- Sr3MnSi2O8 (space group P-3m1): HSE06 hybrid DFT largest absolute integrated magnetization in any Mn atomic sphere 4.24 μB
- Ca2MnVO7 (space group Cm): HSE06 hybrid DFT largest absolute integrated magnetization in any Mn atomic sphere 1.52 μB
- CdNi2AsO6 (space group P1): HSE06 hybrid DFT largest absolute integrated magnetization in any Ni atomic sphere 1.69 μB
- Cs2ReO2S2 (space group C2/c): HSE06 hybrid DFT largest absolute integrated magnetization in any Re atomic sphere 0.28 μB
- CoRuO4 (space group Pnc2): HSE06 hybrid DFT largest absolute integrated magnetization in any Co atomic sphere 2.07 μB, largest absolute integrated magnetization in any Ru atomic sphere 1.36 μB
- ZnMoF5 (space group C2/c): HSE06 hybrid DFT largest absolute integrated magnetization in any Mo atomic sphere 1.73 μB
- Na2VCl5 (space group C2/m): HSE06 hybrid DFT largest absolute integrated magnetization in any V atomic sphere 1.75 μB
- Ce4ON3 (space group Cmmm): HSE06 hybrid DFT largest absolute integrated magnetization in any Ce atomic sphere 0.91 μB